| compound | symmetry | method | calculated E_g [eV] |
|---|---|---|---|
| Ga3Al3Te2SeS3 | No. 157 | M06-SX | 2.06 |